Computed values

MgNi6Si6 (space group P6/mmm, #191) / DFT (r2SCAN) / formation energy -0.4 eV per atom
Na2Rh3Se6 (space group C2/m, #12) / DFT (r2SCAN) / magnetic moment 0.0 μB per atom
orthorhombic Bi2S3 / DFT (PBEsol) / formation energy -0.4 eV per atom; vs lab value: formation enthalpy -143 kJ/mol (298 K)
LiCd2AlS4 (space group Pm, #6) / HSEsol / volume 22 Å³ per atom
TiGeSiO6 (space group P1) / hybrid DFT (HSE06) / calculated band gap 6.2 eV
Li9CuO2(O2)4 (space group C2/m, #12) / DFT (PBE) / density 2.78 g/cm³ / energy above competing phases 43 meV/atom / cohesive energy 3.78 eV/atom / states at Fermi level 0.21 per eV per atom
Cs2MnF6 (space group Fm-3m) / r2SCAN+rVV10 (remark: the magnetic order is undecided) / largest atomic moment 2.43 μB / magnetisation 0.20 T / lead of parallel spins over the best other order 0.0 meV per magnetic atom
Ca2Co3Ge4Si (space group Ibam, #72) / DFT (r2SCAN) / density 5.98 g/cm³ / energy above competing phases 79 meV/atom / cohesive energy 4.24 eV/atom / states at Fermi level 0.32 per eV per atom
K3Ru4P5 (space group P2_1/m, #11) / r2SCAN+rVV10 / density 4.23 g/cm³ / energy above competing phases 56 meV/atom / cohesive energy 4.57 eV/atom / states at Fermi level 0.36 per eV per atom
V3Cr2B12 (space group R-3m, #166) / DFT (r2SCAN) / formation energy -0.5 eV per atom
CsAlTiO4 (space group F-43m, #216) / DFT (r2SCAN) / calculated band gap 5.0 eV
Gd2Re2Al (space group Immm, #71) / DFT (r2SCAN) / magnetic moment 2.8 μB per atom